First-principles data

compound	symmetry	system	method	lowest zone-centre optic mode frequency (negative when imaginary) [cm-1]
In4As3Sb	R3m, rhombohedral	-0.5% equibiaxial strain in (0001)	GGA-PBEsol	29.06